crystal  space group  case  functional  remark  result  experiment
Ga3ScC3(11-20) surface  #187  8.6 Å film  LDA  doubtful: it includes the strain energy of another functional's geometry  surface energy per unit area 0.14 J m-2  -
rock-salt VC(001) surface  -  4.1 Å film  GGA-PBEsol  -  vacuum work function 4.03 eV  VC (Fm-3m): work function = 3.85 eV (298 K)
BAlN2  #31  -  GGA-PBEsol  -  heat of formation -1.15 eV/atom  -
TiSiO4  #109  -  r²SCAN  -  orientationally averaged effective hole mass (harmonic average) 1.556 mₑ  -